Computed values

Calculations on Ge3Te4 in R-3m with rev-vdW-DF2 yield an energy of formation of -0.06 eV per atom.
With HSE06+D3, we obtain for MgGe4S2 in R-3m an energy of formation of -0.57 eV per atom.
With r2SCAN+U, we obtain for Na2NiHfO4 in P2/m an energy of formation of -2.46 eV per atom.
With r2SCAN, we obtain for GaVO4 in P212121 an energy of formation of -2.29 eV per atom.